First-principles data

We ran r2SCAN+rVV10 on tetragonal Ca(PF$_{6}$)$_{2}$ (calcium hexafluorophosphate) (P$\bar{4}$m2) and found that its number of electrons in occupied 3p states per P atom is 0.8, its centre of gravity of the occupied P 3p states with respect to the top of the valence band is -5.32 eV, its number of electrons in occupied 2p states per F atom is 5.5 and its centre of gravity of the occupied F 2p states with respect to the top of the valence band is -2.30 eV.
We ran r2SCAN+U on orthorhombic CuPdGaO$_{4}$ (Imma) and found that its number of electrons in occupied 3d states per Cu atom is 9.7, its centre of gravity of the occupied Cu 3d states with respect to the top of the valence band is -1.12 eV, its number of electrons in occupied 4d states per Pd atom is 8.0, its centre of gravity of the occupied Pd 4d states with respect to the top of the valence band is -4.23 eV, its number of electrons in occupied 4s states per Ga atom is 0.5 and its centre of gravity of the occupied Ga 4s states with respect to the top of the valence band is -6.55 eV.
When hexagonal Cr$_{4}$ZnGaC$_{2}$ (P$\bar{6}$m2) is calculated with r2SCAN meta-GGA, the number of electrons in occupied 3d states per Cr atom is 5.0, the occupied Cr 3d band center relative to the Fermi level is -2.48 eV, the number of electrons in occupied 3d states per Zn atom is 10, the occupied Zn 3d band center relative to the Fermi level is -7.05 eV, the number of electrons in occupied 4s states per Ga atom is 1.1 and the occupied Ga 4s band center relative to the Fermi level is -6.44 eV.
We ran r2SCAN meta-GGA on monoclinic Li$_{9}$SrCd$_{3}$ (C2/m) and found that its number of electrons in occupied 4d states per Cd atom is 10 and its occupied Cd 4d band center relative to the Fermi level is -8.94 eV.